First-principles data

[r2SCAN] W substituting for Al at the Σ3 (111)[1-10] symmetric tilt grain boundary in CsCl-type RuAl, most stable site, one solute atom per 0.62 nm²: shortest W-Ru distance from the solute = 2.50 Å, shortest W-Al distance from the solute = 3.00 Å, Bader charge of the W solute = 0.86 e, Hirshfeld magnetic moment of the W solute = 0.00 μB, Voronoi volume of the W solute = 14.6 Å³
[r2SCAN] W impurity at the (11-24) symmetric tilt boundary with [1-100] tilt axis in hexagonal close-packed Ru, solute at its minimum-energy site, area per solute 0.65 nm²: shortest W-Ru distance from the solute = 2.61 Å, Bader charge of the W solute = 0.90 e, Voronoi volume of the W solute = 15.0 Å³